DFT results

r2SCAN with half a core hole gives an O atom (neighbours In at 2.03 Å (which has 5 O), In at 2.05 Å (5 O), In at 2.24 Å (6 O)) in In-Ga-Zn oxide (amorphous, 5:1:6 metal atomic ratio) (quenched structure 6, no defects, broadening of 1 eV, energy axis shifted so the ZnO peak matches experiment) (remark: not checked against measurements; a learned potential made the glass) a peak cross-section of the O K-edge absorption (1st of 4 peaks) of 0.95 Mb, a peak cross-section of the O K-edge absorption (2nd of 4 peaks) of 0.88 Mb, a peak cross-section of the O K-edge absorption (3rd of 4 peaks) of 1.02 Mb and a peak cross-section of the O K-edge absorption (4th of 4 peaks) of 0.44 Mb.
RPBE on rescaled r2SCAN geometries gives the complex of two copper atoms replacing two aluminum atoms in Al [No. 225] (periodic simulation cell of 108 sites) (remark: not checked against measurements; may not be converged with the k-mesh; only an order of magnitude, with no vibrational entropy) a log10 of the equilibrium pairing constant (the pairs' concentration over the product of the lone atoms', all per host atom, in dilute solution at 100 °C) of 1.6.
RPBE//rev-vdW-DF2 predicts that the reaction Ni(CH2CHCH2)(Cp)* → Ni(Cp)* + CH2CHCH2* on Si-terminated NiSi2(111) precovered with 2.6 N(CH3)2 per nm² (1.15 nm² cell) has an energy of the transition state relative to the gas-phase reactant of 1.10 eV and an energy of the transition state less that on the clean surface, both relative to the gas of 1.29 eV.
r2SCAN+rVV10 predicts that an isolated Cr adatom at a close-packed step edge of W(110) (remark: this method missed its lab check on metal adatoms; functionals disagree on its spin; the slab's magnetism may be an artefact) has an adsorption energy at the step's foot, from the free atom (negative if bound) of -3.773 eV.
PBE0-D3(BJ)/SMD//B3LYP-D4 predicts that the aqueous-phase reaction in which peroxyacetic acid oxidizes the Si–H bond of the silicon model cluster SiH(SiH₃)(OH)–H (3 extra explicit H2O, [etchant] = 1 M, multistep oxidation pathway) (remark: this method missed its lab check; in ωB97M-V/SMD it lies below a neighboring minimum, so is no barrier from that side) has a Gibbs energy of the first transition state relative to the separated reactants (Si-O forms and 2 H transfers, 25 °C) of 61.8 kJ/mol.
HSE06 on r2SCAN+rVV10 geometries gives antipolar orthorhombic (Pbca) HfO2 with La on 6.25% of the cation sites and compensating vacancies on 1.56% of the O sites (clamped to the polar phase's (111) plane at +3% biaxial strain, in its own lowest orientation, one quasi-random Hf30La2O63 cell) (remark: not checked against measurements) a highest filled level relative to the polar Pca21 film's (aligned at the anions) of -0.01 eV and a lowest empty level relative to the polar Pca21 film's (aligned at the anions) of 0.61 eV.
RPBE on r2SCAN geometries predicts that rhodium hopping between interstitial positions in AlTa₂C [No. 194] (remark: not checked against measurements) has a migration barrier (within the (001) plane) of 0.54 eV, a upper bound on the migration barrier (in all three dimensions) of 9.09 eV and a solution energy at the highest saddle (against bulk Rh) of 0.82 eV.
r2SCAN + one-dimensional multiphonon theory with HSE06 coupling predicts that an iridium dopant on a titanium site (Ir(Ti)) in rutile (TiO₂) (total magnetic moment 3 μB for q = +2 and 2 μB for q = +1) (remark: depends on the cell's size; from an extrapolated curve; other routes probably dominate; such values missed their lab check badly, and real capture can be far faster) has a direct multiphonon capture cross-section at 300 K (electron capture at charge +2) of 1.7e-18 cm².
RPBE-D3//r2SCAN+rVV10 gives hexafluoroacetylacetone (enol) adsorbed on a free monolayer of h-BN (molecular adsorption, coverage 0.74 nm⁻²) (remark: not checked against measurements) an adsorption energy (negative if bound) of -0.39 eV.
r2SCAN+rVV10 predicts that a top Hf atom (originally bonded to 6 F) carrying 1 NH2 (the surface has 1 F fewer) on HfF₄ (100) surface (1.52 nm² surface cell) has a Bader charge of the Hf atom of 2.86 e, a total Bader charge of the ligands of -0.56 e, an outward displacement of the Hf atom of 0.02 Å, a length of the Hf atom's shortest bond to the surface of 2.00 Å and a number of the Hf atom's remaining bonds to the surface of 4.
rev-vdW-DF2 predicts that AlH(CH3)2 adsorbed on Al/Sc-terminated Al3Sc(111) precovered with 8.6 Br per nm² (1.16 nm² cell) (remark: this method missed its lab check on clean surfaces) has an adsorption energy (negative if bound) of -0.80 eV.
PBEsol predicts that randomly placed Mo atoms on Cu sites in Cu [Fm-3m] (5.8 per 100 lattice sites, begun with parallel moments) (remark: relaxed without spin) has a typical distance from Mo to the nearest Mo of 3.16 Å, a typical distance from Mo to the nearest Cu of 2.56 Å and a typical distance from Cu to the nearest Cu of 2.50 Å.
rev-vdW-DF2//r2SCAN+rVV10 gives the reaction NH3(g) → NH2* + H* (dissociative adsorption; NH2 goes to the In atom and H to the N atom) at two bonded surface atoms (bare In and bare N) on InN(11-20) clean surface (1.40 nm² surface cell) (remark: r2SCAN+rVV10 missed its lab check on barriers) an activation barrier (from the adsorbed state) of 1.20 eV, a transition-state energy (relative to the separated reactants) of -0.21 eV and a reverse barrier of 0.98 eV.
HISS gives the Ti_Si–H complex near the Si(001)/Si₄O₅N₂ interface (located in Si, interface 1 at a distance of 3.1 Å) (remark: one site in one model; not checked against measurements) a transition level above valence band of Si (0/-1) of 1.32 eV.
r2SCAN+rVV10 gives the band of the C-C stretch of CH bonded to two C and Hf (mixed with the bend of CH bonded to two C and Hf; C-C stretch of CH3 bonded to C; the highest in wavenumber of 3 such; 2 modes per cell) at the reacting site after the step Si-H* + Hf(MeCp)2Me(OMe) → Si-Hf(MeCp)2(OMe)* + CH4 on hydrogen-terminated silicon (100)-(2×1) with one hydrogen atom at each end of every dimer (cell area 1.2 nm²) (remark: not checked against measurements; the product may have lower forms) an infrared intensity (per cell, field normal to the surface) of 5.6 km/mol.
r²SCAN gives an O vacancy near the interface of orthorhombic Hf₀.₅Zr₀.₅O₂(100) on amorphous Al₂O₃ (1.3 Å into the amorphous Al2O3 from interface 1, total charge 0, reaction: the O vacancy + H2 → 2 H on its cations) (remark: one path at one site in one model; the H2 is bound to the site; the reactants have a lower arrangement; not checked against measurements) an energy of the initial state relative to the neutral site alone and H2 in the gas of 1.44 eV.